First-principles data

## TiTaCo6 in P4/mmm
WC results
magnetic moment: 0.51 Bohr magnetons per atom

## L12 Ni3Ge in Pm-3m, on the lattice of Ni3Si
DFT-PBE results
magnetic moment: 0.00 Bohr magnetons per atom